DFT results

DFT-PBEsol gives Ca₃Ag₂F₈ (P2/m) (remark: without LO-TO splitting) a top optical phonon of 404 cm⁻¹. DFT-PBEsol predicts that CaMg₂Y₃ (P4/mmm) (remark: without LO-TO splitting) has a top optical phonon of 232 cm⁻¹.